{"formula": "monoclinic Al7 As3 N2 P2", "sg": "Cm", "case": "lattice parameters set to Ga7N2P2As3 values", "xc": "HSE06 hybrid DFT", "remark": "doubtful", "effective mass of electrons [m_0]": 0.41}
{"formula": "orthorhombic Cu2 Se2 Te1 Ti1", "sg": "Imm2", "xc": "mBJ", "remark": "doubtful", "effective mass of electrons [m_0]": 1.26}
{"formula": "monoclinic germanium tetrafluoride", "sg": "C2/c", "xc": "rVV10", "effective mass of electrons [m_0]": 0.71}
{"formula": "C20H17N3O3", "sg": "P1", "case": "at 1.5 GPa", "xc": "DFT-LDA", "remark": "doubtful", "effective mass of electrons [m_0]": 4.10}
{"formula": "tetragonal Ca1 O6 Pb2 Ti1", "sg": "P4mm", "xc": "r2SCAN meta-GGA", "effective mass of electrons [m_0]": 0.38}
{"formula": "monoclinic N3 Nb1 Sr2", "sg": "C2/c", "case": "biaxial ε_∥ = +2%, (001) plane", "xc": "DFT (PBEsol)", "remark": "doubtful", "effective mass of electrons [m_0]": 2.20}
{"formula": "monoclinic Bi1 Na5 O5", "sg": "C2/m", "xc": "AM05", "effective mass of electrons [m_0]": 0.38}
{"formula": "triclinic ordered Ba0.5Sr0.5HBr2", "sg": "P1", "case": "ordered P1 structure with 67% unlike-atom pairs", "xc": "DFT (PBEsol)", "effective mass of electrons [m_0]": 0.73}
{"formula": "monoclinic Cl8 Hg2 Pd1 Rb2", "sg": "C2/m", "xc": "r2SCAN meta-GGA", "remark": "doubtful", "effective mass of electrons [m_0]": 1.85}
{"formula": "B-Ta2O5", "sg": "C2/c", "xc": "WC", "effective mass of electrons [m_0]": 1.70}
{"formula": "triclinic C4H8N10O8", "sg": "P-1", "xc": "r²SCAN+D4", "remark": "doubtful", "effective mass of electrons [m_0]": 4.44}
{"formula": "cubic C2 N4 Si1", "sg": "Pn-3m", "xc": "r2SCAN meta-GGA", "effective mass of electrons [m_0]": 1.21}
{"formula": "Pb2HgSn3S6", "sg": "C2/m", "xc": "HSE06 hybrid DFT", "remark": "doubtful", "effective mass of electrons [m_0]": 0.17}
{"formula": "monoclinic niobium pentoxide", "sg": "C2/m", "case": "+3.38% shear deformation between [100] and [010]", "xc": "DFT (PBEsol)", "effective mass of electrons [m_0]": 0.71, "measured": "unstrained Nb2O5 (phase not stated): electron mass = 3 m_e (density-of-states)"}
{"formula": "triclinic C18H10F3NO6S4", "sg": "P-1", "case": "at p = 3 GPa", "xc": "HSE06+D3(BJ)", "effective mass of electrons [m_0]": 6.15}
{"formula": "tetragonal N5 O2 Ta2 Y3", "sg": "I4/mmm", "xc": "rMS-RPBEl", "effective mass of electrons [m_0]": 0.14}